When gaseous TeCl(NMe2) (name: chloro(dimethylamido)tellurium) is calculated with r2SCAN-D4//ωB97X-D3(BJ) (remark: not checked against measurements), the first vertical ionization energy is 8.07 eV, the adiabatic ionisation potential (AIP) is 7.63 eV, the vertical electron affinity (VEA) is 0.30 eV, the electron affinity (adiabatic) is 1.64 eV and the first VDE of the corresponding monoanion is 2.70 eV.
When a single sulfur atom substituted into the tungsten lattice 4.4 Å beneath the (110) face is calculated with BEEF-vdW on rescaled rev-vdW-DF2 geometries (remark: the same calculation in rev-vdW-DF2 missed its lab check on pure metals), the incorporation energy of S in place of W (vs. gaseous H$_{2}$S less H$_{2}$ for S, crystalline W for the removed atom) is 2.52 eV.
We ran r2SCAN on an interstitial F atom in AlN$_{2}$Ti (I4$_{1}$/amd, tetragonal) (most stable site, F takes a site of N and pushes that atom out, F next to 2 Al and 3 Ti and 1 N, host N displaced off the lattice sites) and found that its d$_{min}$(F-Al) is 1.91 Å, its d$_{min}$(F-Ti) is 2.21 Å, its d$_{min}$(F-N) is 2.29 Å and its F offset from the closest perfect-lattice N position (a vacancy) is 0.40 Å.
We ran LAK on r2SCAN geometries on a Ga atom (neighbours O at 1.81, 1.82, 1.85 and 1.89 Å; nearest metal Ga at 2.99 Å; 2.25 Å from the defect) at interstitial H (charge 0; as H on metal; nearest metals In at 2.0 Å, In at 2.2 Å, Ga at 2.3 Å, In at 2.5 Å and In at 3.3 Å) in a-InGaZnO (In:Ga:Zn = 4:2:3) (remark: a learned potential made the glass; this form is never the stable one in HSE06) and found that its l = 0 component of the spin population in the atom's PAW augmentation sphere is -0.003 electrons, its on-site p spin magnetisation within the PAW radius is -0.006 electrons and its n$_{d}$↑ − n$_{d}$↓ in the atom's PAW sphere is -0.001 electrons.